Simulation summary

compound; symmetry; case; functional; remark; apparent carrier conc. n_Hall at 295 K (from magnitude of avg. R_H) [×10²² cm⁻³]; μ_Hall/ℓ (T = 295 K, MFP ℓ in nm) [cm² V⁻¹ s⁻¹]
CaSb2; P21/m; r2SCAN structure, axes b < a < c; PBEsol + Boltzmann transport with a constant mean free path; "the same calculation in r2SCAN missed its lab check; without dispersion, so weakly bound layers or chains may lie too far apart; so anisotropic that a polycrystal's value can lie far from the mean"; 0.727; 1.73
IrCuB; Fdd2, no. 43; r²SCAN geometry, c < a < b setting; PBEsol + Boltzmann transport with a constant mean free path; the same calculation in r2SCAN missed its lab check; 1.66; 1.04
Au2InGa2; P63/mmc, no. 194; cell and coordinates from the r²SCAN meta-GGA; r2SCAN+SOC + Boltzmann transport with a constant mean free path; the same calculation in r2SCAN missed its lab check; 15.0; 0.324
ZrTi2H4; Fd-3m, no. 227; cell and coordinates from the r²SCAN meta-GGA; r2SCAN + Boltzmann transport with a constant mean free path; "this method missed its lab check; its Fermi surface is small, so slight doping could change this greatly; the bands' parts of the mean Hall coefficient nearly cancel, so unequal scattering could change even its sign"; 0.139; 1.80
LaCuAl3; I4mm, no. 107; cell and coordinates from the r²SCAN meta-GGA; LAK + Boltzmann transport with a constant mean free path; the same calculation in r2SCAN missed its lab check; 1.48; 2.08
orthorhombic Ni3Sn2; -; DFT-r2SCAN optimised structure, b_0 < a_0 < c_0; LAK + Boltzmann transport with a constant mean free path; the same calculation in r2SCAN missed its lab check; 5.36; 0.798
LaAuAl; Pnma, no. 62; r²SCAN geometry, b < c < a setting; HSE06 + Boltzmann transport with a constant mean free path; the same calculation in r2SCAN missed its lab check; 5.21; 0.648
WGe2; Pnma, no. 62; DFT-r2SCAN optimised structure, b_0 < a_0 < c_0; HSE06 + Boltzmann transport with a constant mean free path; the same calculation in r2SCAN missed its lab check; 0.599; 1.08
NbRhP; Pnma, no. 62; DFT-r2SCAN optimised structure, b_0 < a_0 < c_0; PBEsol + Boltzmann transport with a constant mean free path; the same calculation in r2SCAN missed its lab check; 2.39; 1.62
LaPdGa6; P4/mmm, no. 123; cell and coordinates from the r²SCAN meta-GGA; r2SCAN + Boltzmann transport with a constant mean free path; "this method missed its lab check; so anisotropic that a polycrystal's value can lie far from the mean"; 0.956; 3.74
Sr5Sn3; I4/mcm, no. 140; cell and coordinates from the r²SCAN meta-GGA; r2SCAN + Boltzmann transport with a constant mean free path; "this method missed its lab check; the structure isn't fully relaxed; its Fermi surface is small, so slight doping could change this greatly"; 0.0536; 3.25
monoclinic CoGe; C2/m, no. 12; r²SCAN geometry, b < c < a setting; HSE06 + Boltzmann transport with a constant mean free path; "the same calculation in r2SCAN missed its lab check; so anisotropic that a polycrystal's value can lie far from the mean"; 23.1; 0.221